Computed values

Crystal	Case	Method	min. Eg^dir (G0W0, r2SCAN start) [eV]	Difference between the direct and fundamental band gaps (G0W0 from r2SCAN) [eV]	experiment
CuPt-ordered GaAs0.5P0.5	start: r²SCAN	G₀W₀@r²SCAN	2.04	0.00	GaAs0.5P0.5 (alloy, F-43m): smallest direct gap = 2.04 eV (polycrystal, 1e+17 carriers per cm³, 300 K, electroreflectance)